Computed values

Compound	Space group	Theory	Result
CoF$_6$Ru	R$\bar{3}$, #148	r2SCAN+U	nearest-neighbour Ru–F distance 1.93 angstrom; nearest-neighbour Co–F distance 2.03 angstrom
Au$_2$MnPd$_4$	P1, #1	r2SCAN	nearest-neighbour Mn–Pd distance 2.72 angstrom; nearest-neighbour spacing d(Pd–Pd) 2.75 angstrom; nearest-neighbour Pd–Au distance 2.77 angstrom
La2Pd3AlSn4	P-4m2	r2SCAN	nearest-neighbour Pd–Sn distance 2.62 angstrom; nearest-neighbour Al–Sn distance 2.74 angstrom; nearest-neighbour La–Pd distance 3.40 angstrom
Bi$_4$S$_7$Sn	P2$_1$/m, #11	r2SCAN+rVV10	nearest-neighbour Bi–S distance 2.53 angstrom; nearest-neighbour Sn–S distance 2.71 angstrom
AgLi$_2$NpS$_4$	P2/m, #10	r2SCAN	nearest-neighbour Np–S distance 2.56 angstrom; nearest-neighbour Ag–S distance 2.57 angstrom; nearest-neighbour Li–S distance 2.58 angstrom
Cu$_7$Mn$_{11}$O$_{24}$	C2/m, #12	r2SCAN+U	nearest-neighbour Mn–O distance 1.91 angstrom; nearest-neighbour Cu–O distance 1.96 angstrom
BiNpS$_4$Tl$_2$	P2/m, #10	r2SCAN+rVV10	nearest-neighbour Np–S distance 2.81 angstrom; nearest-neighbour Bi–S distance 2.83 angstrom; nearest-neighbour Tl–S distance 3.19 angstrom
BeSiTe$_4$Tl$_2$	I$\bar{4}$2m, #121	r2SCAN+rVV10	nearest-neighbour Be–Te distance 2.50 angstrom; nearest-neighbour Si–Te distance 2.53 angstrom; nearest-neighbour spacing d(Tl–Tl) 3.28 angstrom
BaFePu2N4	Cmcm	r2SCAN	nearest-neighbour Fe–N distance 1.94 angstrom; nearest-neighbour Pu–N distance 2.32 angstrom; nearest-neighbour Ba–N distance 2.83 angstrom
C$_{11}$H$_9$ClN$_4$O$_4$	P$\bar{1}$, #2	r2SCAN+rVV10	nearest-neighbour H–N distance 1.02 angstrom; nearest-neighbour C–H distance 1.08 angstrom; nearest-neighbour O–N distance 1.23 angstrom; nearest-neighbour C–O distance 1.25 angstrom; nearest-neighbour C–N distance 1.31 angstrom; nearest-neighbour spacing d(C–C) 1.37 angstrom
C16H22N4NiO10S2	P-1	r2SCAN+rVV10	nearest-neighbour H–O distance 0.97 angstrom; nearest-neighbour N–H distance 1.02 angstrom; nearest-neighbour H–C distance 1.08 angstrom; nearest-neighbour N–C distance 1.32 angstrom; nearest-neighbour spacing d(C–C) 1.37 angstrom; nearest-neighbour O–S distance 1.46 angstrom
AuCaLa	P$\bar{6}$2m, #189	r2SCAN	nearest-neighbour Ca–Au distance 2.93 angstrom; nearest-neighbour La–Au distance 3.14 angstrom
NNp$_2$OP	P3m1, #156	r2SCAN	nearest-neighbour Np–O distance 2.30 angstrom; nearest-neighbour Np–N distance 2.31 angstrom; nearest-neighbour Np–P distance 2.86 angstrom
CNS$_2$V$_4$	P$\bar{3}$m1, #164	r2SCAN	nearest-neighbour V–C distance 2.06 angstrom; nearest-neighbour V–N distance 2.07 angstrom; nearest-neighbour V–S distance 2.47 angstrom
Na3Li3Fe2(CO3)2(PO4)2	P1	r2SCAN+U	nearest-neighbour C–O distance 1.28 angstrom; nearest-neighbour P–O distance 1.53 angstrom; nearest-neighbour Li–O distance 1.91 angstrom; nearest-neighbour Fe–O distance 2.03 angstrom; nearest-neighbour Na–O distance 2.24 angstrom
Tl3Cd2SnF9	P-3m1	r2SCAN	nearest-neighbour Cd–F distance 2.19 angstrom; nearest-neighbour Sn–F distance 2.34 angstrom; nearest-neighbour Tl–F distance 2.90 angstrom